Calculated properties

According to r2SCAN+rVV10, the band of the C-O stretch of CO bonded to W (the lower in wavenumber of 2 such; 2 modes per cell) at the reacting site before the step W(CO)5* → W(CO)4* + CO* (earlier: W(CO)6 dissociates at its bond to CO) on pristine Ru(0001) (1.0 nm² cell) (remark: such values missed their lab check in r2SCAN+rVV10) has a harmonic wavenumber of the band's lowest mode of 2040 cm-1 and a harmonic wavenumber of the band's highest mode of 2057 cm-1.
At the r2SCAN+rVV10 level, the band of the antisymmetric deformation of CH3 bonded to N (12 modes per cell) at the reacting site after the step Zn-O-H* + Hf(NMe2)4 → Zn-O-Hf(NMe2)3* + HNMe2 (earlier: ZnMe2 binds at O-H and loses Me as CH4, then H2O replaces the grafted group's Me with OH, releasing CH4) on (101) surface of α-cristobalite SiO₂ with 4.9 Q³ silanols/nm² (1.6 nm² cell) (remark: such values missed their lab check in r2SCAN+rVV10; the product may have lower forms) shows a harmonic wavenumber of the band's lowest mode of 1447 cm-1, a harmonic wavenumber of the band's highest mode of 1509 cm-1, a harmonic wavenumber (as seen by a field normal to the surface) of 1486 cm-1 and a harmonic wavenumber (as seen by a field parallel to the surface) of 1481 cm-1.